With optB88-vdW, we obtain for NbTe2Cl2 (C2/m) a minimum optical phonon frequency ω_min at the Γ point (imaginary modes negative) of 60.63 1/cm. Calculations on CsAuHgTe2 (Cmme) with PBEsol yield a formation energy per atom of -0.43 eV/atom.